Calculated properties

## slab model of the orthorhombic Pca21 Hf0.5Zr0.5O2 (011) surface (free-standing, 8 cation layers), polar axis c, Hf and Zr in alternate planes, bare
r2SCAN+rVV10 results
remark: not checked against measurements; it may have no barrier to the lower form; only metastable
mean cation Bader charge in cation layer 7 (counted from the polarization's positive face): 2.64 e
mean cation Bader charge in cation layer 8 (counted from the polarization's positive face): 2.61 e